DFT results

CoSiF6·6H2O in P-1; r2SCAN+U+rVV10; electrons per atom (filled shells, O 2p): 5.1; band centre from the valence band top (filled shells, O 2p): -4.67 eV; electrons per atom (filled shells, F 2p): 5.6; band centre from the valence band top (filled shells, F 2p): -4.58 eV
CsRbAgCl3 in P21/m; r2SCAN+rVV10; electrons per atom (filled shells, Cs 5p): 6.0; band centre from the valence band top (filled shells, Cs 5p): -6.38 eV; electrons per atom (filled shells, Rb 4p): 6.0; band centre from the valence band top (filled shells, Rb 4p): -8.63 eV; electrons per atom (filled shells, Ag 4d): 9.9; band centre from the valence band top (filled shells, Ag 4d): -1.78 eV
MgPd2Ag in P4/mmm; r²SCAN; electrons per atom (filled shells, Pd 4d): 9.6; band centre from the Fermi level (filled shells, Pd 4d): -2.37 eV; electrons per atom (filled shells, Ag 4d): 9.8; band centre from the Fermi level (filled shells, Ag 4d): -4.58 eV
Sr3PtGa10O20 in C2/m, monoclinic; r²SCAN; electrons per atom (filled shells, O 2p): 5.0; band centre from the valence band top (filled shells, O 2p): -3.01 eV
Na2TiS3 in C2/m; r²SCAN; electrons per atom (filled shells, Ti 3d): 2.5; electrons per atom (filled shells, S 3p): 4.9; band centre from the valence band top (filled shells, S 3p): -2.07 eV
BeCoSi2O6 in Ibam; r2SCAN+U; electrons per atom (filled shells, Co 3d): 7.2; band centre from the valence band top (filled shells, Co 3d): -2.39 eV; electrons per atom (filled shells, Si 3p): 0.9; band centre from the valence band top (filled shells, Si 3p): -5.29 eV; electrons per atom (filled shells, O 2p): 5.2; band centre from the valence band top (filled shells, O 2p): -3.56 eV
Sc2NiPd5 in Pbam, orthorhombic; r²SCAN; electrons per atom (filled shells, Sc 3d): 1.8; band centre from the Fermi level (filled shells, Sc 3d): -2.66 eV; electrons per atom (filled shells, Ni 3d): 8.8; band centre from the Fermi level (filled shells, Ni 3d): -1.42 eV; electrons per atom (filled shells, Pd 4d): 9.3; band centre from the Fermi level (filled shells, Pd 4d): -3.02 eV
Mn4P6ON12 in I-43m, cubic; r²SCAN; electrons per atom (filled shells, Mn 3d): 5.2; band centre from the valence band top (filled shells, Mn 3d): -2.00 eV; electrons per atom (filled shells, P 3p): 1.4; band centre from the valence band top (filled shells, P 3p): -7.49 eV; electrons per atom (filled shells, O 2p): 5.3; band centre from the valence band top (filled shells, O 2p): -4.30 eV